First-principles data

When Ti4GeBCP (space group No. 187) (2/2 SL) is calculated with DFT (PBEsol), the DOS within ~0.4 eV of EF is 0.448 states/eV per atom.

We ran DFT (r2SCAN) on Sr2La2CoRh (space group No. 12) (2/2 SL) and found that its theoretical density is 5.223 g/cc, its average nearest-neighbor distance is 2.992 angstrom, its a-axis lattice constant is 24.21 angstrom, its unit-cell edge length b is 3.987 angstrom, its c lattice constant is 8.101 angstrom and its lattice parameter β (conventional cell) is 90.48 degrees.